Calculated properties

VASP (HSE06 single points, Freysoldt) predicts that threefold vacancy beside Mg in polar HfO2 at Δμ(O) = −3 eV has a depth of the first electron of 1.66 eV, an optical depth of the first electron of 2.83 eV and a binding energy of 1.75 eV.